Simulation summary

1. amorphous InGaZnO4 with a low mass density of 5.53 g cm⁻³, O atom (bonded to 2 In, 1 Ga and 1 Zn; 2.46 Å from the defect) at an O vacancy holding two H (charge 0; as two H on metals; the missing O was bonded to 4 In; nearest metals In at 2.1 Å, In at 2.3 Å, In at 2.3 Å, In at 2.5 Å and Zn at 3.5 Å): r2SCAN meta-GGA (remark: such values missed their lab check; a learned potential made the glass; the structure isn't a minimum in HSE06) ¹⁷O quadrupole coupling constant (C_Q) 2.45 MHz, quadrupole asymmetry parameter η 0.15